First-principles data

| crystal | symmetry | case | method | remark | result |
|---|---|---|---|---|---|
| trigonal Ga6Sb5As | #156 | - | PBE0 | doubtful: the step to a band edge, which was taken from another method's bands, may not hold here | computed band gap 0.70 eV |
| Li2PtO2 | Immm | - | PBEsol | - | computed band gap 1.62 eV |
| hexagonal BP | #187 | initialized in the WC-type phase | AM05 | doubtful: it includes the strain energy of another functional's geometry | energy relative to the wurtzite structure 1188 meV/atom |
| monoclinic Cd5Se2Te3 | #12 | - | PBE | - | formation energy -0.34 eV per atom |
| GeSiO4 | Cmmm | +1.6% uniaxial strain along [100], other dimensions held | PBEsol | - | computed band gap 2.88 eV |
| hexagonal LiCaGa | #187 | - | PBEsol | - | elastic constant C33 35.07 GPa; elastic constant C44 9.87 GPa; Poisson's ratio (Hill average) 0.294; longitudinal speed of sound in a polycrystal 4.009 km/s; transverse speed of sound in a polycrystal 2.166 km/s; elastic Debye temperature 255.2 K |
| tetragonal YSc2In2N5 | #139 | - | PBE | doubtful: it includes the strain energy of another functional's geometry | energy relative to the I4mm order -11.74 meV/atom |
| SrCaRu2O6 | Imm2 | - | r2SCAN | - | lattice constant a 5.497 Å; lattice constant b 7.739 Å; lattice constant c 5.575 Å; density 5.963 g/cm³; mean distance to the nearest neighbour 2.064 Å |